Calculated properties

Q: What does HSE06 give for Mo incorporated on the Ga sublattice (Mo_{Ga}) in GaP (gallium phosphide) (net spin 2 μB at charge +1 and 1 μB at charge 0) (remark: such energies were too low in their lab check)?
A: The vertical emission energy if radiative (electron capture at charge +1) is 1.24 eV, the vertical photoionization energy (electron release from charge 0) is 1.42 eV, the vertical emission energy if radiative (hole capture at charge 0) is 0.84 eV and the vertical photoionization energy (hole release from charge +1) is 1.02 eV.

Task: estimate the HSE06 result for a Ge vacancy near the SiO2/strained Si0.5Ge0.5(001) interface (in-plane lattice parameter of Si) (2.0 Å into the Si0.5Ge0.5 from interface 2, at a site bonded to 1 Ge + 3 Si) (remark: one site in one model; the defect moves or rebonds away from this site; this method missed its lab check).
Answer: isotropic Ge-73 hyperfine coupling of the atom with the most spin (charge state +1) -79.2 MHz

Task: estimate the HSE06 (partly with r2SCAN force constants) + T-matrix and Boltzmann transport result for a Pt interstitial defect (Pt_{i}) in Ge (germanium) (neutral, 1e20 defects/cm³) (remark: the same calculation in r2SCAN missed its lab check; from a small supercell, whose images affect the defect strongly; rough, as an atom is too loosely held to be harmonic).
Answer: lattice thermal conductivity at 300 K (free paths limited by boundaries to 20 nm) 6.31 W/(m K), lattice thermal conductivity at 300 K (free paths limited by boundaries to 100 nm) 11.0 W/(m K) and lattice thermal conductivity at 300 K (free paths limited by boundaries to 1000 nm) 16.2 W/(m K)

Q: What does r2SCAN + T-matrix and Boltzmann transport give for interstitial Ni in monoclinic ZrO2 (space group P21/c) (charge +2, no free-carrier scattering, averaged over directions) (remark: this method missed its lab check on dopants that give free carriers; the defect's scattering is probably a little low; the host's anharmonic force constants fit less well than usual)?
A: The threshold defect concentration (lowering the lattice thermal conductivity at 300 K by 10%) is 7.6e+19 cm⁻³.

Task: estimate the RPBE//rev-vdW-DF2 result for the reaction TiCpCl* → Ti(Cp)* + Cl* on Si/Ti-terminated Ti5Si3(0001) (remark: the program warned about an electronic state).
Answer: activation barrier from the adsorbed reactant 0.11 eV

Task: estimate the DLPNO-CCSD(T)/CBS//B3LYP-D4 plus ωB97M-V/SMD solvation result for the aqueous oxidation of the Si-Si bond of SiF3-SiH2BH3⁻ (a cluster model of boron-doped silicon) by H2O2 (3 further explicit waters, etchant at 1 mol/L, multistep oxidation) (remark: this method missed its lab check).
Answer: Gibbs energy of the reactant complex relative to the separated reactants (25 °C) 35.5 kJ/mol, Gibbs energy of the intermediate relative to the separated reactants (adduct, 25 °C) 72.1 kJ/mol, Gibbs energy of the second transition state relative to the separated reactants (Si-O forms, Si-Si breaks, O-O breaks and H transfer, 25 °C) 92.0 kJ/mol and Gibbs energy of the product complex relative to the separated reactants (25 °C) -506.2 kJ/mol

Q: What does r2SCAN-D4//ωB97X-D3(BJ) give for the gas-phase dissociative ionization e⁻ + As(NHMe)3 → As(NHMe)2 + NHMe⁺ (rearranged) + 2 e⁻ (remark: not checked against measurements)?
A: The thermochemical threshold energy at 0 K is 8.70 eV.

Q: What does r2SCAN give for a He interstitial defect (He_{i}) in WC (tungsten carbide) (space group P-6m2) (most stable site, He next to 3 W and 6 C)?
A: The vibrational energy ħω of He in the fixed host (lowest of three modes) is 32 meV, the vibrational energy ħω of He in the fixed host (middle of three modes) is 117 meV and the vibrational energy ħω of He in the fixed host (highest of three modes) is 117 meV.

Task: estimate the RPBE result for interstitial C at the NiAl(110)/Si-terminated 3C-SiC(111) interface (one solute atom per 1.16 nm², matched at 10:14 surface cells, rotated by 10.9°, SiC strained by 1.4% and -0.6%) (remark: the same calculation in r2SCAN missed its lab check; an idealized interface, with no sites tried inside the SiC).
Answer: Rice-Wang change in the work of separation per solute atom (negative if embrittling) (solute on the NiAl fracture surface) 0.11 eV

Q: What does r2SCAN give for O interstitial defect in the vicinity of the orthorhombic Hf0.5Zr0.5O2(100)/a-SiO2 interface (3.0 Å into the orthorhombic Hf0.5Zr0.5O2 from interface 2, bonded to 1 Hf + 2 Zr at charge +1, bonded to 1 Hf + 2 Zr at charge -2) (remark: one site in one model; includes a wider rearrangement of the stack; the defect moves or rebonds away from this site; its depth differs with its charge; the same calculation in HSE06 missed its lab check)?
A: The transition level above valence band of orthorhombic Hf0.5Zr0.5O2 (+1/0) is 0.74 eV.

Q: What does ωB97M-V//r2SCAN+rVV10 with a CCSD(T) cluster correction give for the reaction H(g) + CH3* → CH4(g) (abstraction by a radical) at a surface Si atom at a step's edge on bilayer-stepped 4H-SiC(000-1), otherwise H-saturated (a neighbouring Si bears H, 2.62 nm² cell) (remark: not checked against measurements)?
A: The adsorption energy before reaction (negative if bound) is -0.01 eV, the reaction energy (from the separated reactants to the separated products) is -0.98 eV, the reaction energy (from the separated reactants to the adsorbed products, before desorption) is -1.14 eV and the desorption energy of the gaseous product is 0.16 eV.

Q: What does G0W0@ωB97X-D3(BJ)//ωB97X-D3(BJ) give for gaseous CHF2Cl (name: chlorodifluoromethane)?
A: The binding energy of occupied level 7 (counted from the highest, with levels of like energy grouped) is 18.8 eV and the binding energy of occupied level 8 (counted from the highest, with levels of like energy grouped) is 19.9 eV.

Task: estimate the r2SCAN + transition-state theory result for an O vacancy holding one H in amorphous In-Ti oxide (In:Ti = 5:1) (mean over sites) (remark: a learned potential made the glass; not checked against measurements; in r2SCAN it would probably ionise first at some sites).
Answer: log10 of the lowest-barrier hop's rate per second (charge +1, from H on metal to a hydroxyl, at 100 °C) -0.5, log10 of the lowest-barrier hop's rate per second (charge +1, from H on metal to a hydroxyl, at 250 °C) 3.4 and log10 of the lowest-barrier hop's rate per second (charge +1, from H on metal to a hydroxyl, at 400 °C) 5.6

Q: What does r2SCAN with semicore states give for an O atom (bonded to 2 Ga and 1 Zn at 1.83 to 1.96 Å) in amorphous Ga-Zn oxide (Ga:Zn = 2:1) (defect-free, quenched sample 6) (remark: such values missed their lab check; a learned potential made the glass)?
A: The quadrupole coupling C_Q of ¹⁷O is 5.28 MHz.

Task: estimate the HISS result for the Zn vacancy (V_{Zn}) in sphalerite (zinc sulfide) (net spin 1 μB at charge +1 and 0 μB at charge 0) (remark: such values missed their lab check).
Answer: relaxation energy (charge +1, from the geometry of charge 0) 0.47 eV, Huang Rhys factor (charge +1, from the geometry of charge 0) 25, effective phonon energy (charge +1, along the +1/0 configuration coordinate) 17 meV, relaxation energy (charge 0, from the geometry of charge +1) 0.61 eV, Huang Rhys factor (charge 0, from the geometry of charge +1) 31 and effective phonon energy (charge 0, along the +1/0 configuration coordinate) 18 meV

Task: estimate the PBEsol ΔSCF on r2SCAN+rVV10 geometries result for an N atom (in C2H6N; bonded to 2 C, and to Ti of the surface) of the adsorbed product of the step Hf(NMe2)3* → Hf(NMe2)2* + NMe2* (earlier: Hf(NMe2)4 dissociates at its bond to NMe2) on bare (100) face of TiN (coverage 0.86 per nm²) (remark: not checked against measurements; the program warned about the relaxation's electronic state; the product may have lower forms).
Answer: core-level N 1s binding-energy shift (relative to N bonded to 2 C and Hf in gaseous Hf(NMe2)4, after adding the adsorbate-free surface's work function) -2.31 eV

Task: estimate the r2SCAN+rVV10 result for the band of the Al-O stretch of OH bonded to Al and Zn (mixed with the Al-O stretch of OH bonded to Al and In; one mode per cell) at the reacting site after the step O-AlCl2* + H2O → O-AlCl(OH)* + HCl (earlier: AlCl3 monomer binds at O-H and loses Cl as HCl) on amorphous InGaZnO4 with 6.9 OH/nm² (1.2 nm² cell) (remark: such values missed their lab check in r2SCAN+rVV10; one small patch, and a learned potential made the glass; noisy force constants; the product may have lower forms).
Answer: harmonic wavenumber 673 cm-1

Task: estimate the G0W0@ωB97X-D3(BJ)//ωB97X-D3(BJ) result for gaseous SbEtCl2 (name: dichloro(ethyl)antimony) (remark: not checked against measurements).
Answer: binding energy of occupied level 14 (counted from the highest, with levels of like energy grouped) 24.6 eV and binding energy of occupied level 15 (counted from the highest, with levels of like energy grouped) 25.4 eV

Task: estimate the RPBE at r2SCAN's lattice result for a vacancy of C next to interstitial H in C (space group Fd-3m) (charge -2, Cs symmetry) (remark: may depend on the cell's size and k-points).
Answer: bond length H-C (at the defect) 1.105 Å

Task: estimate the r2SCAN on r2SCAN+rVV10 geometries result for a surface Hf atom (bonded to 5 O and H, and to 2 C of the adsorbate; 0.8 Å below the adsorbate-free surface's top heavy atom) beside intact adsorbed ZnEt2 on clean monoclinic HfO2(001) slab (coverage 0.95 per nm²) (remark: the surface is metastable, as it has a lower form).
Answer: Bader charge of Hf (ground state) 2.58 e and Bader charge of Hf (with the core hole, counting its charge) 2.66 e

Task: estimate the TASK on r2SCAN geometries result for rutile-phase GeO2 (space group P42/mnm) with 1.04% of the O atoms replaced by H (7.5×10²⁰ cm⁻³) (periodic array of neutral dopants, at the undoped r2SCAN lattice, no spin-orbit coupling) (remark: the same calculation in HSE06 missed its lab check).
Answer: optical effective mass along c (undoped host with as many electrons in rigid bands) 0.375 m_e and optical effective mass perpendicular to c (undoped host with as many electrons in rigid bands) 0.460 m_e

Q: What does r2SCAN ΔSCF on r2SCAN+rVV10 geometries give for a C atom (in C2H3O; bonded to O and C, and to 3 Ta of the surface) of reacted acetic acid (split into C2H3O (on Ta), O (on Ta) and H (on Ta)) on bare θ-TaN(0001), ending in Ta (coverage 1.12 per nm²) (remark: not checked against measurements; the surface is metastable, as it has a lower form; other products may be lower)?
A: The core-level C 1s binding-energy shift (relative to C bonded to 2 O and C in gaseous AcOH, after adding the adsorbate-free surface's work function) is -5.25 eV, the initial-state part of the C 1s shift (relative to C bonded to 2 O and C in gaseous AcOH, after adding the adsorbate-free surface's work function) is -0.62 eV and the final-state (screening) part of the C 1s shift (relative to C bonded to 2 O and C in gaseous AcOH, after adding the adsorbate-free surface's work function) is -4.63 eV.

Task: estimate the HSE06-D3(BJ)//r2SCAN+rVV10 with a ωB97M-V cluster correction result for the etch step Cl(g) → Cl (on the site's own Si), with the surface's Si-Si parted (the first reaction of Cl• near the Si-Si dimer bond of (*Si)2(*SiF)SiF) on dimer-reconstructed Si(100)-(2×1) surface with each dimer atom capped by one F (1.18 nm² cell) (remark: not checked against measurements; the path was followed in a higher electronic state; without the halogen atom's spin-orbit coupling).
Answer: reaction energy (from the separated reactants to the product) -1.79 eV

Task: estimate the r2SCAN+rVV10 result for the band of the rock of CH3 bonded to Si (the highest in wavenumber of 3 such; 3 modes per cell) at the reacting site before the step O-SiMe3* + WF6 → O-WF5* + SiMe3F (earlier: SiMe3(NMe2) binds at O-H and loses NMe2 as HNMe2) on α-cristobalite SiO2(101) with 4.9 single silanols per nm² (1.6 nm² cell) (remark: not checked against measurements).
Answer: infrared intensity (per cell, field normal to the surface) 17 km/mol